CaB2C4 (Amm2) was studied in r2SCAN+rVV10, where its density equals 2.31 g/cm³, its energy above competing phases equals -2 meV/atom and its cohesive energy equals 6.84 eV/atom. Within r2SCAN+rVV10, Cu8Cd4Sn3OsTe8Se8 (No. 44) is found to have a density of 6.24 g/cm³, an energy above competing phases of 99 meV/atom and a cohesive energy of 3.34 eV/atom. RaFe2(PO4)2 (No. 14) was studied in r2SCAN+U, where its density equals 4.91 g/cm³ and its energy above competing phases equals 39 meV/atom. Within r2SCAN+D4, Bi4Te5S (Cm) is found to have a density of 7.35 g/cm³ and an energy above competing phases of 28 meV/atom. Within r2SCAN+rVV10, Zr6Ni23 (No. 225) is found to have a density of 8.65 g/cm³, an energy above competing phases of 39 meV/atom, a cohesive energy of 5.47 eV/atom and a states at Fermi level of 0.85 per eV per atom. Within r²SCAN, Fe5Ge2 (No. 166) is found to have a density of 8.20 g/cm³, an energy above competing phases of 51 meV/atom, a cohesive energy of 4.46 eV/atom and a states at Fermi level of 0.45 per eV per atom. Within r2SCAN+U+rVV10, hexagonal SrNiO3 (P63/mmc) is found to have a density of 5.52 g/cm³ and an energy above competing phases of 15 meV/atom. Within r²SCAN, ScNb3C4 (No. 65) is found to have a density of 6.74 g/cm³, an energy above competing phases of -5 meV/atom, a cohesive energy of 7.45 eV/atom and a states at Fermi level of 0.29 per eV per atom. Within r²SCAN, Mn5Co6Al (No. 65) is found to have a density of 7.95 g/cm³, an energy above competing phases of 50 meV/atom, a cohesive energy of 4.20 eV/atom and a states at Fermi level of 0.58 per eV per atom. ZnMo2O7 (P21) was studied in r²SCAN, where its density equals 3.39 g/cm³, its energy above competing phases equals 52 meV/atom and its cohesive energy equals 5.23 eV/atom. ZrZn2In (P4/mmm) was studied in r²SCAN, where its density equals 7.72 g/cm³, its energy above competing phases equals -5 meV/atom, its cohesive energy equals 3.12 eV/atom and its states at Fermi level equals 0.33 per eV per atom. Within r2SCAN+rVV10, NaBiTe2 (No. 166) is found to have a density of 6.27 g/cm³, an energy above competing phases of -62 meV/atom and a cohesive energy of 2.82 eV/atom. Hg2TeS (No. 160) was studied in r2SCAN+rVV10, where its density equals 7.75 g/cm³, its energy above competing phases equals 65 meV/atom, its cohesive energy equals 1.90 eV/atom and its states at Fermi level equals 0.04 per eV per atom. Within r2SCAN+rVV10, SrV2O5 (No. 59) is found to have a density of 4.33 g/cm³, an energy above competing phases of 17 meV/atom and a cohesive energy of 6.21 eV/atom. Within r2SCAN+rVV10, Cs3InF6 (No. 225) is found to have a density of 4.64 g/cm³, an energy above competing phases of 20 meV/atom and a cohesive energy of 4.03 eV/atom. Within r²SCAN, Tl2Cu2Hf3Se8 (C2/m) is found to have a density of 7.60 g/cm³, an energy above competing phases of -1 meV/atom and a cohesive energy of 4.56 eV/atom.